| Compound | Symmetry | System | Functional | Result |
|---|---|---|---|---|
| Cu5NiSn2 | Amm2 | -1% biaxial strain in the (010) plane | DFT-r2SCAN | calculated band gap 0.00 eV |
| tetragonal Ba1 In2 | #129 | uniaxial ε_[110] = -4.5%, ε$_{⊥}$ = 0 | PET-OMAD-S (machine-learned potential) | lowest optical phonon at the zone centre (negative if imaginary) 49.74 cm⁻¹ |
| orthorhombic ordered Sn$_{0.5}$Si$_{0.5}$Ge$_{2}$Pb | #38 | - | SevenNet-l3i5 (machine-learned potential) | volume 29.0 Å³/atom |
| tetragonal Co1 Fe1 Li2 P2 | #115 | +1% (001) biaxial strain | DFT-PBE | lattice constant a 3.710 Å; lattice constant c 5.802 Å; density 3.963 g/cm³; mean distance to the nearest neighbour 2.343 Å; shortest distance from Li to its first shell of neighbours 2.593 Å; longest distance from Li to its first shell of neighbours 2.736 Å |
| trigonal ordered Mg$_{0.25}$Cd$_{0.25}$Zn$_{0.5}$O | #156 | +0.75% (0001) biaxial strain | DFT-PBE | calculated band gap 0.17 eV |
| tetragonal Ir1 Zr2 | #140 | +1% (001) biaxial strain | DFT-PBEsol | density of states within about 0.2 eV of the Fermi level 1.230 states/eV per atom; energy relative to the unstrained cell 3.627 meV/atom; mean in-plane stress, positive in tension 2.888 GPa |
| monoclinic Ag2 Hg1 O4 Si1 | #7 | -0.8% [010] uniaxial strain | DFT-PBEsol | volume 14.0 Å³/atom |
| ZrTiN | Cmmm | - | DFT-PBE | longest distance from N to its first shell of neighbours 2.249 Å |